The silicon-gallium pair (Si_Ge–Ga_Ge) in Ge (C3v-symmetric defect of charge -1, computed at the measured unit-cell dimensions) was studied in DFT-r2SCAN, where its Si-Ga bond distance at the defect in the 64-site cell with one k-point equals 2.386 Å and its total spin magnetic moment equals 0 Bohr magnetons.